Simulation summary

the reaction CH3N(C)CH2* + O* → CH3N(C)CH* + OH* on Ru(0001) by rev-vdW-DF2 (remark: this method missed its lab check) → E_act vs. separately adsorbed reactants 1.59 eV
conversion of adsorbed N2H4 and adsorbed bromine into adsorbed NH2NH and adsorbed HBr on Mo(111) by r2SCAN+rVV10//rev-vdW-DF2 (remark: the same calculation in rev-vdW-DF2 missed its lab check) → E_act vs. separately adsorbed reactants 1.71 eV
reaction cod* + O* → cyclo[CH2CH2CHCHCH2CHCHCH]* + OH* on Rh(111), cod: 1,5-cyclooctadiene by optB88-vdW//rev-vdW-DF2 (remark: the same calculation in rev-vdW-DF2 missed its lab check) → E_act vs. separately adsorbed reactants 1.12 eV
the reaction CH3CH2C(O)CHCCHCH* + O* → CH3CH2C(O)CHCCHC* + OH* on Ir(211) by rev-vdW-DF2 (remark: this method missed its lab check) → E_act vs. separately adsorbed reactants 1.66 eV